Calculated properties

Crystal & Method & Hirshfeld charge on the less positive Si at the reaction site in the product [e] & Hirshfeld charge on the more positive Si at the reaction site in the product [e] \\
\hline
gas-phase reaction between SiH$_{2}$I$_{2}$ and SiCl$_{2}$ yielding the insertion product SiHCl$_{2}$SiHI$_{2}$ & ωB97X-D3(BJ) & 0.15 & 0.24 \\